Simulation summary

monoclinic Ga2O3, Mg–N complex (Mg_{Ga}–N_{O}), charge +3, spin 1/2, on the O site with 3 Ga at a mean 1.91 Å and the Ga site with 6 O at a mean 2.00 Å, about C1 symmetry, nucleus: Ga with 6 O at 1.89 to 2.25 Å, 3.01 Å from the atom with the most spin by PBEsol on HSE06 geometries => ⁶⁹Ga quadrupole coupling constant 22.2 MHz, Voronoi spin population of the atom 0.002 electrons
wurtzite GaN [P63mc], Mn–vacancy complex (Mn_{Ga}–V_{Ga}), charge -2, spin 3/2, about Cs symmetry, nucleus: Ga with 4 N at 1.94 to 1.95 Å, 3.2 Å from the atom with the most spin, mean of 2 alike, the lower in isotropic coupling's size of 2 such by DD-PBE0 on HSE06 geometries (remark: may be spin-contaminated) => ⁶⁹Ga quadrupole coupling constant -1.58 MHz, Voronoi spin population of the atom 0.008 electrons
rutile TiO2 [P42/mnm], Ga on Ti's site next to interstitial H, charge -1, spin 1/2, about C1 symmetry, nucleus: Ga with 6 O at 1.94 to 2.03 Å, part of the defect, 3.5 Å from the atom with the most spin by r2SCAN on HSE06 geometries => ⁶⁹Ga quadrupole coupling constant -9.44 MHz, Voronoi spin population of the atom 0.000 electrons
α-Al2O3 [R-3c], Cl on O's site next to Ga on Al's site, charge 0, spin 1/2, about C1 symmetry, nucleus: Ga with 3 O at 1.90 to 2.03 Å and 1 Cl at 2.43 Å, part of the defect and with the most spin by PBEsol on HSE06 geometries (remark: this charge is never the stable one) => ⁶⁹Ga quadrupole coupling constant 39.7 MHz, Voronoi spin population of the atom 0.407 electrons